Relaxed structures from a DFT study of the reaction RuCl2(CO)3* + Al* → RuCl(CO)3* + AlCl* on Ru(0001) precovered with 13.2 Al per nm²

They can include metastable forms and reference structures, such as a clean host or a free molecule. Learned potentials proposed many of the starting structures, and made any amorphous part.

A slab (Al21Ru100), relaxed in rev-vdW-DF2 with the first 50 atoms held:
121
Lattice="13.5531 0 0 -6.7765 11.7373 0 0 0 27.5" pbc="T T F"
Ru 0 1.565 6
Ru 2.711 1.565 6
Ru 5.421 1.565 6
Ru 8.132 1.565 6
Ru 10.842 1.565 6
Ru -1.355 3.912 6
Ru 1.355 3.912 6
Ru 4.066 3.912 6
Ru 6.777 3.912 6
Ru 9.487 3.912 6
Ru -2.711 6.26 6
Ru 0 6.26 6
Ru 2.711 6.26 6
Ru 5.421 6.26 6
Ru 8.132 6.26 6
Ru -4.066 8.607 6
Ru -1.355 8.607 6
Ru 1.355 8.607 6
Ru 4.066 8.607 6
Ru 6.776 8.607 6
Ru -5.421 10.955 6
Ru -2.711 10.955 6
Ru 0 10.955 6
Ru 2.711 10.955 6
Ru 5.421 10.955 6
Ru 1.355 0.782 8.138
Ru 4.066 0.782 8.138
Ru 6.777 0.782 8.138
Ru 9.487 0.782 8.138
Ru 12.198 0.782 8.138
Ru 0 3.13 8.138
Ru 2.711 3.13 8.138
Ru 5.421 3.13 8.138
Ru 8.132 3.13 8.138
Ru 10.843 3.13 8.138
Ru -1.355 5.477 8.138
Ru 1.355 5.477 8.138
Ru 4.066 5.477 8.138
Ru 6.777 5.477 8.138
Ru 9.487 5.477 8.138
Ru -2.711 7.825 8.138
Ru 0 7.825 8.138
Ru 2.711 7.825 8.138
Ru 5.421 7.825 8.138
Ru 8.132 7.825 8.138
Ru -4.066 10.172 8.138
Ru -1.355 10.172 8.138
Ru 1.355 10.172 8.138
Ru 4.066 10.172 8.138
Ru 6.777 10.172 8.138
Ru 5.424 1.561 10.248
Ru 8.134 1.561 10.247
Ru 10.841 1.559 10.241
Ru -1.352 3.91 10.23
Ru 4.069 3.916 10.245
Ru 6.779 3.917 10.233
Ru 9.484 3.913 10.24
Ru -2.712 6.262 10.24
Ru 0.005 6.264 10.241
Ru 5.421 6.259 10.239
Ru -4.069 8.603 10.233
Ru -1.35 8.607 10.246
Ru 4.061 8.61 10.248
Ru 6.777 8.607 10.238
Ru -5.423 10.95 10.245
Ru -2.706 10.954 10.248
Ru -0.001 1.564 10.253
Ru 2.715 1.562 10.252
Ru 1.356 3.914 10.253
Ru 2.708 6.259 10.256
Ru 8.131 6.26 10.267
Ru 1.357 8.605 10.253
Ru 0.001 10.954 10.251
Ru 2.713 10.955 10.253
Ru 5.42 10.957 10.256
Ru 8.131 3.147 12.346
Ru 10.852 3.148 12.339
Ru -1.367 5.46 12.339
Ru -2.725 7.817 12.345
Ru 1.361 0.77 12.376
Ru 4.075 0.777 12.382
Ru 6.788 0.796 12.402
Ru 9.491 0.8 12.408
Ru 12.199 0.789 12.397
Ru -0.005 3.132 12.368
Ru 2.724 3.131 12.376
Ru 5.439 3.139 12.362
Ru 1.35 5.473 12.397
Ru 4.083 5.481 12.368
Ru 6.768 5.475 12.385
Ru 9.503 5.468 12.404
Ru -0.013 7.813 12.408
Ru 2.728 7.817 12.411
Ru 5.445 7.811 12.351
Ru 8.13 7.833 12.385
Ru -4.065 10.152 12.361
Ru -1.362 10.155 12.402
Ru 1.36 10.169 12.402
Ru 4.081 10.16 12.411
Ru 6.782 10.155 12.367
Al -2.567 4.612 14.448
Al 0.022 1.594 14.475
Al 2.714 1.564 14.469
Al 5.432 1.651 14.49
Al 8.149 1.793 14.486
Al 10.876 1.791 14.478
Al 1.342 3.879 14.475
Al 4.28 4.036 14.461
Al 8.019 4.615 14.456
Al -0.178 6.118 14.477
Al 2.767 6.207 14.496
Al 6.719 7.074 14.452
Al -4.055 7.182 14.456
Al -1.545 8.478 14.486
Al 4.269 8.49 14.487
Al 1.335 8.558 14.487
Al -5.421 10.71 14.46
Al -2.78 10.902 14.49
Al 5.496 10.932 14.495
Al -0.02 10.966 14.493
Al 2.743 10.997 14.486
